Calculated properties

Compound & System & Method & Final-state Al–Si bond length (new bond) [Å] & Final-state Cl–Si bond length (new bond) [Å] \\
\hline
bare Si(001)-2×1 & reaction AlCl3(g) → AlCl2* + Cl* (dissociative adsorption; the two halves go to the two atoms of one dimer) at whichever two nearby dimer atoms give the lowest path (bare Si and bare Si), slab area 2.36 nm² per cell & r2SCAN+rVV10 & 2.42 & 2.08 \\